According to HSE06 ΔSCF on r2SCAN+rVV10 geometries, an F atom (bonded to B, and to Hf of the surface) of intact adsorbed BF3 on hydroxylated m-HfO2(001) slab with 7.6 bridge-bonded OH per nm² of surface (surface coverage 0.95 nm⁻²) (remark: not checked against measurements) has an EB(F 1s) − EB(F 1s, F bonded to B in BF3 gas) of -3.52 eV. According to r2SCAN ΔSCF on r2SCAN+rVV10 geometries, an F atom (bonded to Hf; accepting an H bond from N; one of 4 alike) of intact adsorbed HfF4 on fully NH-covered TiN(111), with NH on the N sites that continue the bulk lattice (surface coverage 1.08 nm⁻²) (remark: not checked against measurements; an idealized termination) has a F 1s BE shift (after adding the work function of the surface without adsorbates, reference: F attached to Hf in HfF4 vapor) of -6.43 eV, a F 1s BE shift, initial-state part (adsorbate-free surface WF added, reference: F bonded to Hf in gas-phase HfF4) of -4.35 eV and a F 1s BE shift due to final-state effects, referenced to F bound to Hf in HfF4 vapor (WF of the adsorbate-free surface added to the BE) of -2.08 eV. According to r2SCAN ΔSCF on r2SCAN+rVV10 geometries, an F atom (in F4W; bonded to W, and to Ta of the surface; one of 3 alike) of reacted WF6 (split into F4W (on Ta) and 2 × F (on Ta)) on pristine tantalum (110) substrate (surface coverage 0.81 nm⁻²) (remark: not checked against measurements; other products may be lower) has a F 1s BE shift (after adding the work function of the surface without adsorbates, reference: F attached to W in WF6 vapor) of -3.21 eV, a F 1s BE shift, initial-state part (adsorbate-free surface WF added, reference: F bonded to W in gas-phase WF6) of -0.36 eV and a F 1s BE shift due to final-state effects, referenced to F bound to W in WF6 vapor (WF of the adsorbate-free surface added to the BE) of -2.85 eV. At the HSE06 ΔSCF on r2SCAN+rVV10 geometries level, an F atom (bonded to C, and to Zr of the surface) of intact adsorbed CHF3 on hydroxylated monoclinic ZrO2(-111), with 4.5 bridging OH per nm² (coverage 0.75 per nm²) (remark: not checked against measurements) shows an EB(F 1s) − EB(F 1s, F bonded to C in CHF3 gas) of -1.27 eV. According to PBEsol ΔSCF on r2SCAN+rVV10 geometries, an F atom (bonded to C; F-C 1.37 Å; one of 4 alike) of intact adsorbed hexafluorobutadiene on bare Ge(100) in the p(2×2) buckled-dimer reconstruction (surface coverage 0.78 nm⁻²) (remark: not checked against measurements) has a ΔBE F 1s vs. gaseous C4F6 reference (F bonded to C, r(F–C) 1.31 Å) of -3.61 eV. At the PBEsol ΔSCF on r2SCAN+rVV10 geometries level, an F atom (bonded to Si; one of 2 alike) of intact adsorbed SiF2 on clean NiSi(010) surface (indexed in Pnma with b as the shortest axis) (surface coverage 0.89 nm⁻²) (remark: not checked against measurements; the thin slab distorts; the surface is metastable, as it has a lower form; at best metastable, as a reacted form is lower) shows a F 1s BE shift (after adding the work function of the surface without adsorbates, reference: F attached to Si in SiF2 vapor) of -2.88 eV. At the PBEsol ΔSCF on r2SCAN+rVV10 geometries level, an F atom (bonded to Al of the surface; one of 2 alike) of reacted ClF3 (split into Cl (on Al and Ni) and 3 × F (on Al)) on bare NiAl(110) (coverage 1.08 per nm²) (remark: not checked against measurements; other products may be lower) shows a ΔEB(F 1s) + Φ(adsorbate-free surface), relative to the average over 3 F bonded to Cl in gaseous ClF3 of -4.98 eV. At the HSE06 ΔSCF on r2SCAN geometries level, sulfur-site fluorine neighboring sulfur-site oxygen in 2H-molybdenum(IV) sulfide (2H polytype, at the measured lattice, charge -1, atom: F with 2 Mo at 2.14 Å and 1 O at 2.55 Å, part of the defect) (remark: such values missed their lab check, which had only other elements) shows a F 1s BE shift referenced to the fluorine-on-sulfur defect with charge -1 of 0.35 eV.